Simulation summary

| Compound | Space group | System | Theory | Remark | Ideal strength to Young's modulus ratio |
|---|---|---|---|---|---|
| SiO2 | P41212 | α-cristobalite structure, in tension along [001], other stresses relaxed | r2SCAN meta-GGA | this method missed its lab check; in r2SCAN an instability sets in before the peak | 1.264 |